crystal; symmetry; case; method; remark; result
Ag1 In1 Te4 Zn2; I-42m; -; r2SCAN; -; magnetic moment per atom 0.00 Bohr magnetons per atom
Ir1 Ru1 Si1; Pnma; -; r2SCAN; -; average volume per atom 13.2 Å³/atom
Cl2 F2 Hf1; I4/mmm; -; r²SCAN+rVV10; -; magnetic moment per atom 0.00 Bohr magnetons per atom
KRu2As2; I4/mmm; (001) surface; r²SCAN+rVV10; -; work function 1.63 eV
BaZnBr4; Pnna; -; r²SCAN+rVV10; -; "density ρ 4.46 g/cm³; energy above the convex hull of competing phases 2 meV/atom; cohesive energy of the solid 3.42 eV atom⁻¹"
(10-2) B4 La1 N5 surface; P2_1; -; r²SCAN+rVV10; -; surface formation energy 0.80 J m-2
(001) Ga1 Mg4 Pt1 Rh3 surface; I4mm; -; r2SCAN; -; "meta-GGA (r2SCAN) adsorption energy for *H -0.34 eV; adsorption energy of CO calculated with the r²SCAN functional -0.63 eV; difference in adsorption energy (H minus CO) at the r2SCAN level 0.29 eV"
alpha-Pb3V2O8; C2; (001) surface; HSE06, with the vacuum from r²SCAN+rVV10; -; "HSE06 depth of the valence band maximum below the vacuum level 6.19 eV; hybrid-functional (HSE06) electron affinity at the most stable facet 2.14 eV"
GaSb (ε = +1.6%); -; -; PBEsol; -; mixing energy relative to the binary end members 0.0 meV/atom
4H-SiC with aluminum and germanium doping concentrations of 10^20.5 and 10^19.8 cm^-3, respectively, grown at 2200 °C and anion share 0.9; -; -; VASP (PBEsol with hybrid band edges); in holes, at the solubility limit; log₁₀ of the upper limit on doping in cm⁻³ 18.02
(0001) As2 Ba1 Cu4 surface; R-3m; -; r2SCAN; -; work function 4.02 eV
(101) B2 Re1 Y1 surface; Pnma; -; r²SCAN+rVV10; -; work function 2.92 eV